Calculations on the As PKA in ordered In₀.₅Ga₀.₅As (CuAu-ordered ZB, first shell 2 Ga and 2 In, 144 atoms per supercell, 0 K, recoil direction roughly 3° from [1̄1̄1̄], 2° off the closest bond, b = 0.1 Å from the In atom 2.6 Å downstream) with r²SCAN molecular dynamics yield a max. KE of any other atom (E_PKA = 6.91 eV) of 4.3 eV, a max. KE of any other atom (E_PKA = 8.29 eV) of 5.4 eV, a max. KE of any other atom (E_PKA = 9.95 eV) of 6.7 eV, a max. KE of any other atom (E_PKA = 10.9 eV) of 7.4 eV and a max. KE of any other atom (E_PKA = 11.9 eV) of 8.2 eV.

With r²SCAN molecular dynamics, we obtain for a recoiling N atom in BN (space group F-43m) (bonded to 4 B, 184-atom cell at 0 K, kicked about 3° off [100], 52° from pointing at a bonded neighbour, on a line that passes 0.2 Å from the N atom 3.6 Å ahead) a max. KE of any other atom (E_PKA = 11.9 eV) of 0.9 eV, a max. KE of any other atom (E_PKA = 17.2 eV) of 1.1 eV, a max. KE of any other atom (E_PKA = 20.6 eV) of 2.9 eV, a max. KE of any other atom (E_PKA = 24.8 eV) of 2.0 eV, a max. KE of any other atom (E_PKA = 27.1 eV) of 1.7 eV and a max. KE of any other atom (E_PKA = 29.7 eV) of 1.7 eV.